Calculated properties

r2SCAN with a full core hole run on amorphous InGaZnO4 with a low mass density of 5.53 g cm⁻³, O atom (neighbours Zn at 1.93 Å (which has 4 O), Zn at 2.01 Å (4 O), In at 2.17 Å (5 O), In at 2.43 Å (5 O)), quenched sample no. 1, free of defects, convolved with a 1 eV broadening function, energies calibrated on the observed peak of ZnO (remark: not checked against measurements; a learned potential made the glass) finished: peak cross-section of the O K-edge absorption (1st of 2 peaks) = 0.78 Mb, peak cross-section of the O K-edge absorption (2nd of 2 peaks) = 0.94 Mb